[r²SCAN] CaGeN2 (P41212): net magnetic moment μ = 0.00 μB per atom
[r²SCAN] LiMg4Cd4 (P-3m1): net magnetic moment μ = 0.00 μB per atom